DFT results

With MGGAC, we obtain for a neutral vanadium-on-P antisite defect in a sheet of VPO5 (supercell size: 28 atoms) an ionization energy of 8.40 eV.